Formula	Symmetry	Method	Result
CmRe2O8	Fm-3m, no. 225	r2SCAN	NN Re–O separation 1.75 Å; dNN(Cm–O) 2.43 Å
RbGdP4O12	P21/c, no. 14	r2SCAN	NN P–O separation 1.49 Å; NN Gd–O separation 2.32 Å; NN Rb–O separation 2.90 Å
Nb2Pd3S8	Pbam, no. 55	r2SCAN	NN Pd–S separation 2.33 Å; NN Nb–S separation 2.43 Å
Zr2CuAu3Al2	P3m1, no. 156	r2SCAN	NN Cu–Al separation 2.59 Å; NN Au–Al separation 2.65 Å; NN Zr–Au separation 2.78 Å; NN Zr–Cu separation 2.83 Å